Simulation summary

When ordered Bi2Se1.5Te1.5 in P2/m is calculated with PET-OMAD-S+D3(BJ) (machine-learned potential), the energy of formation is -0.30 eV/atom.

When Al3N2P in P3m1 is calculated with PET-OMat-S (machine-learned potential), the energy of formation is -0.88 eV/atom.

We ran PET-OMAD-S (machine-learned potential) on Zn2SSe in P-4m2 and found that its energy of formation is -0.74 eV/atom.

We ran DFT-PBEsol on Nb5S4 in I4/m and found that its energy of formation is -1.03 eV/atom.

When KTl2Mn2F7 in I4/mmm is calculated with PBE+U, the energy of formation is -2.68 eV/atom.

We ran rev-vdW-DF2 on SnMo3Se2Te6 in Cm and found that its energy of formation is -0.16 eV/atom.

We ran DFT-PBE on HfTi2N3 in I4/mmm and found that its energy of formation is -1.67 eV/atom.

When ZnCdCu2F8 in Cmme is calculated with SevenNet-0 (machine-learned potential), the energy of formation is -1.82 eV/atom.

We ran TPSS on Cs3SbAsCl9 in P3m1 and found that its energy of formation is -1.41 eV/atom.

We ran DFT-PBE on Ba2SrSn3O9 in P4/mmm and found that its energy of formation is -2.17 eV/atom.

When TiAgAl in P3m1 is calculated with DFT-PBEsol, the energy of formation is -0.08 eV/atom.

We ran rev-vdW-DF2 on GeZnO2 in P4/nmm and found that its energy of formation is -1.17 eV/atom.

We ran SevenNet-l3i5+D3(BJ) (machine-learned potential) on Cu2GaAlO4 in P-3m1 and found that its energy of formation is -1.72 eV/atom.

When chromium ditelluride in Pa-3 (spin-polarized, FM) is calculated with DFT-PBEsol, the energy of formation is -0.11 eV/atom.

When H2O in Cmc21 is calculated with PBE+D4 (remark: doubtful: it includes the strain energy of another functional's geometry), the energy of formation is -1.08 eV/atom. In experiments on H2O (ice, P63/mmc), the formation enthalpy is -70.4 kcal/mol (273 K, at 0 C, from gaseous H2 and O2).

When WSnS2Se2 in Cm is calculated with PBE+D3(BJ), the energy of formation is -0.31 eV/atom.